{"formula": "gas-phase dissociative electron attachment e⁻ + NbPhF4 → NbPhF3⁻ + F", "xc": "r2SCAN-D4//ωB97X-D3(BJ)", "remark": "not checked against measurements; a ground state's spin is unsure", "thermochemical threshold energy at 0 K [eV]": 4.32}
{"formula": "gas-phase dissociative ionization e⁻ + YCl3(PMe3) → YCl3⁺ + PMe3 + 2 e⁻", "xc": "B2GP-PLYP-D3(BJ)//ωB97X-D3(BJ)", "remark": "not checked against measurements", "thermochemical threshold energy at 0 K [eV]": 12.22}
{"formula": "the gas-phase dissociative electron attachment e⁻ + S(OH)(OtBu) → S(OH)⁻ + OtBu", "xc": "r2SCAN-D4//ωB97X-D3(BJ)", "remark": "not checked against measurements", "thermochemical threshold energy at 0 K [eV]": 1.17}
{"formula": "gas-phase dissociative electron attachment e⁻ + CuCp(C2H4) → Cu(C2H4) + Cp⁻", "xc": "CCSD(T)//ωB97X-D3(BJ)", "remark": "not checked against measurements", "thermochemical threshold energy at 0 K [eV]": 2.47}
{"formula": "the gas-phase dissociative ionization e⁻ + MnCp(C2Me2)(CO) → MnCp(C2Me2)⁺ + CO + 2 e⁻", "case": "C2Me2: 2-butyne", "xc": "PBE0-D3(BJ)//ωB97X-D3(BJ)", "remark": "not checked against measurements; a ground state's spin is unsure", "thermochemical threshold energy at 0 K [eV]": 6.47}
{"formula": "gas-phase ion-pair formation e⁻ + PtCl2(tmeda) → PtCl(tmeda)⁺ + Cl⁻ + e⁻", "case": "tmeda: tetramethylethylenediamine", "xc": "PBE0-D3(BJ)//ωB97X-D3(BJ)", "remark": "not checked against measurements", "thermochemical threshold energy at 0 K [eV]": 6.35}
{"formula": "gas-phase ion-pair formation e⁻ + AcOnBu → CH3CH2CH2CHOC(O)CH3⁺ + H⁻ + e⁻", "case": "parent molecule: butyl acetate", "xc": "CCSD(T)//ωB97X-D3(BJ)", "remark": "not checked against measurements", "thermochemical threshold energy at 0 K [eV]": 9.94}
{"formula": "gas-phase dissociative electron attachment e⁻ + SiCl3(iPr-amd) → SiCl2(iPr-amd)⁻ (rearranged) + Cl", "case": "iPr-amd: N,N'-diisopropylacetamidinato", "xc": "PBE0-D3(BJ)//ωB97X-D3(BJ)", "remark": "not checked against measurements", "thermochemical threshold energy at 0 K [eV]": 2.48}
{"formula": "gas-phase dissociative ionization e⁻ + AlMe2(NEt2) → AlMe(NEt2) + CH3⁺ + 2 e⁻", "xc": "CCSD(T)//ωB97X-D3(BJ)", "remark": "not checked against measurements", "thermochemical threshold energy at 0 K [eV]": 13.39}
{"formula": "gas-phase dissociative ionization e⁻ + Ru(CO)(tBu-dad) → Ru(tBu-dad) + CO⁺ + 2 e⁻", "case": "tBu-dad: 1,4-di-tert-butyl-1,4-diazabutadiene", "xc": "B2GP-PLYP-D3(BJ)//ωB97X-D3(BJ)", "remark": "not checked against measurements; a ground state's spin is unsure", "thermochemical threshold energy at 0 K [eV]": 16.88}